| Compound | System | Functional | Remark | E_seg vs. substitutional solute in bulk Mo (E_seg < 0: segregation favored) [eV] |
|---|---|---|---|---|
| Ge at the Σ11 (113)[1-10] symmetric tilt grain boundary in bcc Mo | substituting for Mo 2.3 Å from the boundary plane, one solute atom per 0.99 nm² | r2SCAN meta-GGA | this method missed its lab check | -0.43 |